Crystal & Space group & Case & Method & Remark & Result \\
\hline
Cd$_4$Pt$_2$Sr & P4$_2$/mnm & palladium replacing platinum, 1 out of 8 & r2SCAN+rVV10 & doubtful: it includes the strain energy of another functional's geometry & substitution energy 0.20 eV \\
PtS$_6$Sn$_2$ & C2/m & chlorine replacing sulfur (next to 1 Pt and 2 Sn), 1 out of 18 & rev-vdW-DF2 & - & substitution energy 0.15 eV \\
Br$_6$GeRbSc(11$\bar{2}$0) slab & P312 & 14.0 Å thick film & sX-LDA & - & theoretical energy band gap 3.66 eV \\
AgCs2As & Cmcm, No. 63 & - & hybrid DFT (HSE06) & - & theoretical largest gap near E$_F$ 1.656 eV; theoretical energy gap between occupied and unoccupied states 1.656 eV \\
Ge$_2$LaMgPd$_2$(10$\bar{1}$0) slab & P$\bar{3}$m1 & 3.7 Å thick film & r2SCAN+SOC & - & vacuum work function 4.14 eV \\
ordered SnS$_{0.5}$Te$_{0.5}$(010) slab & Pmc2$_1$ & 9.2 Å thick film & DFT (r2SCAN) & - & electron affinity (EA) 4.09 eV \\
Ir$_2$Mg$_6$Rh(10$\bar{1}$0) slab & P$\bar{3}$m1 & 7.8 Å thick film & DFT (PBEsol) & - & vacuum work function 3.82 eV \\
PtRu(110) slab & P4/nmm & 5.7 Å thick film & BEEF-vdW & - & vacuum work function 5.36 eV \\